DFT results

amorphous SiO2 with 4.1 OH per nm², reaction O-H* + HfCl4 → O-HfCl3* + HCl at a full inhibitor layer of benzotriazole (bound by benzotriazole + OH* → C6H4N3* + H2O; 2.1 per nm²), less one molecule per cell,, 1.45 nm² cell; r2SCAN+rVV10 (remark: not checked against measurements; one patch of a glass that a learned potential made; the reference layer relaxed to a lower form; the slab has a lower form); saddle-point energy relative to the isolated reactants -0.24 eV; energy barrier with respect to the adsorbed state 1.21 eV; inhibitor-induced shift in transition-state energy (inhibited minus uninhibited surface, each at its best site) 0.49 eV; adsorbed-product state energy with respect to the isolated reactants -0.46 eV; ΔE, separated reactants → separated products -0.45 eV